First-principles data

C6H12N2O4 (P-1), at 1 GPa / HSE06+D3 / longest distance from N to its first shell of neighbours: 1.051 Å / change in volume: -4.035 %